- ordered Sr₀.₅Ca₀.₅TiO₃ in I-42m, no. 121, (100) slab, 5.4 Å slab: DFT (PBE) ionization energy 5.59 eV
- PbSe (lead selenide) in Cmcm, no. 63, atomically thin sheet, thickness of 2 layers: rev-vdW-DF2 ionization energy 4.63 eV
- ordered In₀.₅Ga₀.₅S in Pmn2₁, no. 31, (100) slab, 5.7 Å slab: HSEsol ionization energy 6.29 eV
- ordered Bi₃SbSe₅.₅S₀.₅, atomically thin sheet: PBEsol+D3(BJ) ionization energy 5.89 eV
- SnGePCl in Pmn21, sheet, 2 layers: PBE+D2 ionization energy 5.56 eV
- Sb₂Te₃ (antimony(III) telluride) in R-3m, no. 166, atomically thin sheet, thickness of 3 layers: r2SCAN+rVV10 ionization energy 4.60 eV
- ordered W₀.₅Mo₀.₅S₂ in Cm, no. 8, atomically thin sheet, thickness of 2 layers: DFT-LDA (remark: doubtful) ionization energy 5.59 eV
- ordered Ca₂Si₀.₅Ge₀.₅ in P4/mmm, no. 123, (101) slab, 16.4 Å slab: DFT (PBEsol) ionization energy 2.85 eV
- Br₄CuGa in P2/m, no. 10, atomically thin sheet, thickness of 2 layers: PBEsol+D3(BJ) ionization energy 4.86 eV
- wurtzite magnesium selenide in P6₃mc, no. 186, (11-20) slab, 8.4 Å slab: DFT (PBE) ionization energy 6.59 eV
- SnGe3Te4 in Cm, (010) surface, 6.3 Å film: DFT (PBEsol) ionization energy 4.67 eV
- BInNP in P3m1, no. 156, (11-20) slab, 6.8 Å slab: HSE03 ionization energy 5.13 eV